Computed values

Q: What does SevenNet-0 (machine-learned potential) give for CsBe4Sb3 [P4/mmm]?
A: The lowest ω_opt(Γ) (< 0 if imaginary) is -84.37 cm⁻¹.

Task: estimate the PET-MAD-S 1.6 (machine-learned potential) result for the cadmium zinc mercury telluride CdZn2HgTe4 [I-4].
Answer: lowest ω_opt(Γ) (< 0 if imaginary) 36.65 cm⁻¹

Q: What does LDA give for LiSeAsS [Cm]?
A: The lowest ω_opt(Γ) (< 0 if imaginary) is -42.49 cm⁻¹, the absorption edge at α = 10 μm⁻¹ is 0.510 eV, the power reflection coefficient at 589 nm is 50.91 %, the index of refraction at 589 nm is 2.588, the extinction coefficient κ (λ = 589 nm) is 2.866 and the index of refraction at 193 nm is 2.042.

Q: What does SevenNet-l3i5 (machine-learned potential) give for Mo3CrN4 [R-3m]?
A: The lowest ω_opt(Γ) (< 0 if imaginary) is -221.7 cm⁻¹.

Task: estimate the GGA-PBEsol result for CuY2PSe2 [I-4m2].
Answer: lowest ω_opt(Γ) (< 0 if imaginary) 20.29 cm⁻¹

Q: What does r²SCAN give for intermetallic RuPtAgAl [F-43m] (remark: doubtful)?
A: The lowest ω_opt(Γ) (< 0 if imaginary) is 100.3 cm⁻¹.

Task: estimate the PET-MAD-S 1.6 (machine-learned potential) result for the cesium mercury aluminum fluoride CsHgAlF6 [P312].
Answer: lowest ω_opt(Γ) (< 0 if imaginary) 45.75 cm⁻¹

Task: estimate the MACE-MPA-0 (machine-learned potential) result for La6AsP4Bi [C2/m].
Answer: lowest ω_opt(Γ) (< 0 if imaginary) 64.55 cm⁻¹